Simulation summary

Crystal & Space group & System & Method & Remark & Result \\
\hline
Ir$_2$NiCu$_2$Al$_5$ & Amm2, No. 38 & cadmium substitutional on aluminum (CdAl) (next to 6 Al, 6 Cu and 2 Ni), 1 out of 20 & DFT (LDA) & - & DOS near E$_F$ (about ±0.4 eV) 0.279 states/eV per atom \\
Ba2Ag & P-3m1 & Li substituting for Ag, 1 in 9 & HSE03 & - & DOS near E$_F$ (about ±0.4 eV) 1.040 states/eV per atom \\
TaMo$_4$ & I4/mmm, No. 139 & niobium substitutional on molybdenum (NbMo) (8-fold site), 1 out of 20 & BEEF-vdW & doubtful: the average over energy may be far from the value at the Fermi level itself, and can even change the other way & DOS near E$_F$ (about ±0.4 eV) 0.491 states/eV per atom \\
RuCo4Ni3 & Pmm2 & - & DFT-r2SCAN & doubtful & heat of formation 0.07 eV per atom \\
LaYAl$_2$ & P4/mmm, No. 123 & germanium substitutional on aluminum (GeAl), 1 out of 16 & DFT-PBEsol & - & DOS near E$_F$ (about ±0.4 eV) 0.511 states/eV per atom \\
Zn3SSeTe & Imm2 & - & DFT-HSE06 & - & heat of formation -0.78 eV per atom \\
Ti$_3$Sb(100) surface & I4/mcm, No. 140 & film thickness 10.4 Å & PET-OMat-S (machine-learned potential) & - & γ$_{surf}$ 1.23 J m⁻² \\
Al$_2$SnO$_5$ & Cmcm, No. 63 & - & DFT-HSE06 & - & cell parameter a 3.631 Å; b lattice parameter 9.554 Å; unit-cell edge length c 10.06 Å \\